At the hybrid DFT (HSE06) level, TaO(PO<sub>4</sub>) (space group Cc, No. 9) shows a calculated E<sub>gap</sub> of 5.3 eV.

At the hybrid DFT (HSE06) level, Na<sub>4</sub>Mn<sub>3</sub>NbS<sub>8</sub> (space group R-3m, No. 166) shows a calculated E<sub>gap</sub> of 0.0 eV.

According to hybrid DFT (HSE06), Sr2AuP (space group R3m) has a calculated E<sub>gap</sub> of 0.8 eV.

At the hybrid DFT (HSE06) level, C<sub>6</sub>H<sub>6</sub>N<sub>4</sub>O<sub>3</sub>Pb (space group P-1, No. 2) shows a calculated E<sub>gap</sub> of 3.6 eV.

At the hybrid DFT (HSE06) level, MgHgSi2P4 (space group I-4) shows a calculated E<sub>gap</sub> of 2.2 eV.

According to hybrid DFT (HSE06), AlSiAsS (space group P3m1, No. 156) has a calculated E<sub>gap</sub> of 1.8 eV.

At the DFT (r2SCAN) level, BaPt<sub>2</sub>CuZn<sub>4</sub> (space group R-3m, No. 166) shows a calculated E<sub>gap</sub> of 0.0 eV.

According to hybrid DFT (HSE06), NaBaCdAs<sub>2</sub> (space group C2/m, No. 12) has a calculated E<sub>gap</sub> of 0.5 eV.

According to hybrid DFT (HSE06), Pb2S6Tl3U (space group C2/m) has a calculated E<sub>gap</sub> of 2.4 eV.

At the DFT (r2SCAN) level, TlPb<sub>2</sub>BrF<sub>4</sub> (space group P4/mmm, No. 123) shows a calculated E<sub>gap</sub> of 3.3 eV.

According to hybrid DFT (HSE06), Ni<sub>2</sub>FeTe<sub>2</sub> (space group P2<sub>1</sub>/m, No. 11) has a calculated E<sub>gap</sub> of 0.0 eV.

At the r2SCAN+rVV10 level, Sr<sub>3</sub>Ce<sub>2</sub>ZrAs<sub>6</sub> (space group C2/m, No. 12) shows a calculated E<sub>gap</sub> of 0.6 eV.

According to hybrid DFT (HSE06), Sc2Zn3Sn3 (space group Pmmm) has a calculated E<sub>gap</sub> of 0.0 eV.

At the DFT (r2SCAN) level, Sr<sub>2</sub>Mg<sub>4</sub>AlSn<sub>3</sub> (space group P-4m2, No. 115) shows a calculated E<sub>gap</sub> of 0.0 eV.

At the hybrid DFT (HSE06) level, Zr<sub>2</sub>S<sub>2</sub>IBr (space group Pmm2, No. 25) shows a calculated E<sub>gap</sub> of 0.0 eV.

At the hybrid DFT (HSE06) level, Nd3TaO7 (space group Cmcm) (remark: 4f levels left out) shows a calculated E<sub>gap</sub> of 5.0 eV.

At the hybrid DFT (HSE06) level, C<sub>14</sub>H<sub>10</sub>O<sub>2</sub>N<sub>2</sub>Cl<sub>2</sub> (space group P-1, No. 2) shows a calculated E<sub>gap</sub> of 4.0 eV.

At the DFT (r2SCAN) level, ScAgGa2 (space group P4/mmm) shows a calculated E<sub>gap</sub> of 0.0 eV.

According to hybrid DFT (HSE06), Gd2CrN2H2 (space group I4/mmm) has a calculated E<sub>gap</sub> of 0.0 eV.

According to hybrid DFT (HSE06), Pb2MgWO6 (space group Pnma) has a calculated E<sub>gap</sub> of 3.5 eV.

At the r2SCAN+rVV10 level, Y<sub>6</sub>Sb<sub>2</sub>TeSe<sub>3</sub> (space group C2/m, No. 12) shows a calculated E<sub>gap</sub> of 0.0 eV.

According to hybrid DFT (HSE06), Fr<sub>3</sub>Sb (space group P6<sub>3</sub>/mmc, No. 194) has a calculated E<sub>gap</sub> of 0.1 eV.

At the DFT (r2SCAN) level, Pd3Pt12Cu (space group P4/mmm) shows a calculated E<sub>gap</sub> of 0.0 eV.

At the hybrid DFT (HSE06) level, Ru<sub>2</sub>Si (space group C2/m, No. 12) shows a calculated E<sub>gap</sub> of 0.0 eV.